First-principles data

According to SevenNet-0 (machine-learned potential), Ge<sub>2</sub>ZrSiO<sub>6</sub> (Pmm2) has a formation enthalpy of -2.06 eV per atom.

At the DFT (LDA) level, SnBiSbS4 (I-4m2) shows a formation enthalpy of -0.29 eV per atom.

According to DFT-PBEsol, SnO<sub>2</sub> (P6<sub>2</sub>22) (remark: doubtful: it includes the strain energy of another functional's geometry) has a formation enthalpy of -1.28 eV per atom. In the lab, SnO2 (rutile, P42/mnm) shows a formation enthalpy of -138.8 kcal/mol.

According to DFT-PBE, Li2HfMoO4 (P-6m2) has a formation enthalpy of -2.14 eV per atom.

At the DFT-PBEsol level, Sr2HfFeO6 (Fm-3m) shows a formation enthalpy of -2.78 eV per atom.

According to WC, hexagonal WO3 (P6/mmm) has a formation enthalpy of -2.22 eV per atom. Measurements on WO3 (P21/c) find a formation enthalpy of -200.84 kcal/mol (298 K, yellow form).

According to SevenNet-l3i5 (machine-learned potential), KCeIrO<sub>4</sub> (I4mm) has a formation enthalpy of -1.84 eV per atom.

According to DFT-PBE, SrSi6N8 (Imm2) (remark: doubtful: it includes the strain energy of another functional's geometry) has a formation enthalpy of -1.16 eV per atom.

At the DFT-PBEsol level, TlGaPAs (Pmm2) shows a formation enthalpy of -0.05 eV per atom.

At the DFT (LDA) level, BiPbO2 (P63/mmc) (remark: doubtful: it includes the strain energy of another functional's geometry) shows a formation enthalpy of -0.99 eV per atom.

At the PET-OMAD-S (machine-learned potential) level, InGa<sub>3</sub>Al<sub>2</sub>P<sub>6</sub> (Cm) shows a formation enthalpy of -0.41 eV per atom.

According to TPSS, ordered AlAs<sub>0.5</sub>P<sub>0.5</sub> (R-3m) (remark: doubtful: it includes the strain energy of another functional's geometry) has a formation enthalpy of -0.30 eV per atom.